RbTlCuAuI$_4$ in C2, #5, ε_[100] = +1%, uniaxial; HSE; volume: 42.8 Å³ per atom
CdInAlO$_4$ in Imma, #74; r²SCAN; ρ$_{calc}$: 6.247 g/cm^3; mean distance to the closest neighbouring atom: 2.003 angstrom; a-axis lattice constant: 6.002 angstrom; lattice constant b: 6.358 angstrom; cell parameter along the c axis: 8.866 angstrom; average of the 4 shortest interatomic distances from the Cd site: 2.175 angstrom
SnGe7C2 in I-4m2; r²SCAN (remark: without LO-TO splitting); maximum zone-center phonon frequency (no LO-TO splitting): 513 cm-1
Hg$_2$Zn$_3$S$_2$Se$_3$ in R3m, #160; GGA-PBEsol; volume: 23.5 Å³ per atom